1. Pd$_{3}$Pt$_{2}$Fe$_{3}$ (space group #166): EAM (force field) (remark: not the ground state) volume 13.2 Å³ per atom